DFT results

L10 IrV (space group P4/mmm), (110) surface, 11.5 Å thick layer
functional: PBEsol
nearest-neighbor distance averaged over all atoms: 2.598 angstrom
film thickness measured between the outermost atomic centers: 9.501 angstrom
shortest interatomic distance: 2.544 angstrom

GaBi (space group P4/nmm), (001) surface, 18.8 Å thick layer
functional: LDA
remark: doubtful: it includes the strain energy of another functional's geometry
γ_surf: 0.35 J/m²

Ca₄P₂O (space group I4/mmm), (100) surface, 9.0 Å thick layer
functional: PBE
theoretical E_g (direct): 0.870 eV

AgScS₂ (space group R3m), (11-20) surface, 7.5 Å thick layer
functional: HSE06
theoretical E_g: 2.92 eV